First-principles data

crystal  symmetry  theory  remark  highest optical phonon frequency at Γ [1/cm]
In4B2Sb3As3  P-4m2  PBEsol  without LO-TO splitting  482